We ran HSE06 on r²SCAN geometries on SiC (polytype 3C, space group F-43m, dopant Tl, Si-site dopant occupancy 3.12%, concentration 1.5×10²¹ cm⁻³) (neutral dopants arranged periodically, fixed undoped r2SCAN cell, without spin-orbit interaction) (remark: not checked against measurements; its carriers are neither clearly free nor bound; the valence band edge is ill-defined) and found that its calculated average minority-spin in-gap impurity band energy relative to the VBM is 0.44 eV, its calculated lower edge of the minority-spin impurity band in the gap relative to the VBM is 0.27 eV, its calculated upper limit of the minority-spin band of impurity gap states above the valence-band maximum (VBM) is 0.53 eV, its in-gap impurity band (IB) occupancy for minority spin is 50 %, its Tl contribution to the minority-spin impurity band in the band gap is 15 % and its total projected weight on Tl's neighbors of the in-gap impurity states in the minority spin channel is 33 %. When the F-43m phase of ZnSe with Sb-for-Se substitution at 6.25% of the Se positions (doping level 1.4×10²¹ cm⁻³) (neutral dopants arranged periodically, fixed undoped r2SCAN cell, without spin-orbit interaction) is calculated with LAK on r²SCAN geometries (remark: not checked against measurements; its carriers are neither clearly free nor bound; the valence band edge is ill-defined), the calculated average minority-spin in-gap impurity band energy relative to the VBM is 0.36 eV, the calculated lower edge of the minority-spin impurity band in the gap relative to the VBM is 0.12 eV, the calculated upper limit of the minority-spin band of impurity gap states above the valence-band maximum (VBM) is 0.65 eV, the in-gap impurity band (IB) occupancy for minority spin is 70 %, the Sb contribution to the minority-spin impurity band in the band gap is 40 % and the total projected weight on Sb's neighbors of the in-gap impurity states in the minority spin channel is 20 %. We ran LAK on r²SCAN geometries on GaP (space group F-43m) doped with 7.7×10²⁰ cm⁻³ C occupying 3.12% of the Ga sublattice (neutral dopants arranged periodically, fixed undoped r2SCAN cell, without spin-orbit interaction) (remark: not checked against measurements) and found that its calculated average minority-spin in-gap impurity band energy relative to the VBM is 1.77 eV, its calculated lower edge of the minority-spin impurity band in the gap relative to the VBM is 1.36 eV, its calculated upper limit of the minority-spin band of impurity gap states above the valence-band maximum (VBM) is 1.90 eV, its in-gap impurity band (IB) occupancy for minority spin is 27 %, its C contribution to the minority-spin impurity band in the band gap is 18 % and its total projected weight on C's neighbors of the in-gap impurity states in the minority spin channel is 33 %. When β-Ga2O3 (C2/m) with Pb on 8.33% of the Ga sites (3.2×10²¹ cm⁻³) (periodic array of neutral dopants, site beside 6 O, at the undoped r2SCAN lattice, site symmetry m, no spin-orbit coupling) is calculated with HSE06 on r²SCAN geometries (remark: not checked against measurements), the calculated average minority-spin in-gap impurity band energy relative to the VBM is 4.05 eV, the calculated lower edge of the minority-spin impurity band in the gap relative to the VBM is 3.19 eV, the calculated upper limit of the minority-spin band of impurity gap states above the valence-band maximum (VBM) is 4.32 eV, the in-gap impurity band (IB) occupancy for minority spin is 0.0 %, the Pb contribution to the minority-spin impurity band in the band gap is 40 % and the total projected weight on Pb's neighbors of the in-gap impurity states in the minority spin channel is 47 %. When AlP (F-43m) with Si on 1.56% of the P sites (3.8×10²⁰ cm⁻³) (periodic array of neutral dopants, at the undoped r2SCAN lattice, site symmetry -43m, no spin-orbit coupling) is calculated with TASK on r²SCAN geometries (remark: not checked against measurements; another form is close in energy, and other methods may prefer it; its carriers are neither clearly free nor bound; the valence band edge is ill-defined), the calculated average minority-spin in-gap impurity band energy relative to the VBM is 0.25 eV, the calculated lower edge of the minority-spin impurity band in the gap relative to the VBM is 0.03 eV, the calculated upper limit of the minority-spin band of impurity gap states above the valence-band maximum (VBM) is 0.40 eV, the in-gap impurity band (IB) occupancy for minority spin is 67 %, the Si contribution to the minority-spin impurity band in the band gap is 24 % and the total projected weight on Si's neighbors of the in-gap impurity states in the minority spin channel is 17 %. When the F-43m phase of AlSb with Sn-for-Al substitution at 6.25% of the Al positions (doping level 1.1×10²¹ cm⁻³) (non-SOC calculation, ordered array of charge-neutral dopants, undoped r2SCAN+rVV10 cell parameters) is calculated with TASK on r²SCAN geometries (remark: not checked against measurements), the calculated average minority-spin in-gap impurity band energy relative to the VBM is 1.87 eV, the calculated lower edge of the minority-spin impurity band in the gap relative to the VBM is 1.50 eV, the calculated upper limit of the minority-spin band of impurity gap states above the valence-band maximum (VBM) is 1.99 eV, the in-gap impurity band (IB) occupancy for minority spin is 10 %, the Sn contribution to the minority-spin impurity band in the band gap is 21 % and the total projected weight on Sn's neighbors of the in-gap impurity states in the minority spin channel is 52 %. When 2H-MoTe<sub>2</sub> (P63/mmc) with a substitutional N_Te density of 4.1×10²⁰ cm⁻³ (1.56% of the Te sublattice) (bulk layered material, ordered neutral dopants, lattice constants fixed at pristine r2SCAN+rVV10 values, SOC neglected) is calculated with LAK on r²SCAN+rVV10 geometries (remark: not checked against measurements; the valence band edge is ill-defined), the calculated average minority-spin in-gap impurity band energy relative to the VBM is 0.35 eV, the calculated lower edge of the minority-spin impurity band in the gap relative to the VBM is 0.33 eV, the calculated upper limit of the minority-spin band of impurity gap states above the valence-band maximum (VBM) is 0.36 eV, the in-gap impurity band (IB) occupancy for minority spin is 1 %, the N contribution to the minority-spin impurity band in the band gap is 8 % and the total projected weight on N's neighbors of the in-gap impurity states in the minority spin channel is 12 %. We ran DFT-r2SCAN on tellurium-doped P6₃mc AlN with 1.39% substitution on the nitrogen sublattice (6.7×10²⁰ dopant atoms/cm³) (periodic charge-neutral dopants, lattice of the undoped crystal from r2SCAN, site point group m, no spin-orbit coupling) (remark: not checked against measurements; the valence band edge is ill-defined) and found that its calculated average minority-spin in-gap impurity band energy relative to the VBM is 0.54 eV, its calculated lower edge of the minority-spin impurity band in the gap relative to the VBM is 0.34 eV, its calculated upper limit of the minority-spin band of impurity gap states above the valence-band maximum (VBM) is 0.76 eV, its in-gap impurity band (IB) occupancy for minority spin is 100 %, its Te contribution to the minority-spin impurity band in the band gap is 39 % and its total projected weight on Te's neighbors of the in-gap impurity states in the minority spin channel is 7 %.